Calculated properties

Task: estimate the r2SCAN+rVV10 result for GeSeBr₂ (No. 52).
Answer: hole mass along the b-axis 1.3 m_e, c-axis hole effective mass 3.5 m_e and hole mass along the a-axis 25 m_e